Formula	Case	Method	Hafnium 5d content of the orbital containing the added electron in the relaxed negative ion [%]	Hafnium 6s content of the orbital containing the added electron in the relaxed negative ion [%]	Chlorine 3p content of the orbital containing the added electron in the relaxed negative ion [%]	Proportion of the additional electron's orbital in the relaxed negative ion not described by the free atoms' occupied shells [%]	√⟨r²⟩ of the excess-electron orbital at the anion's equilibrium structure [Å]
gaseous Hf(SiMe3)Cl3	name: trichloro(trimethylsilyl)hafnium	ωB97M-V//ωB97X-D3(BJ)	70	9	8	10	1.8